{"formula": "rutile SnO2", "sg": "P42/mnm", "case": "Fe on Sn's site, in its lowest form at each charge", "xc": "HSE06", "remark": "the supercell may bias an open shell's anisotropy; it may have changed its form; not checked against measurements", "change in formation energy at -2% biaxial strain in the (001) plane (charge 0) [meV]": -201}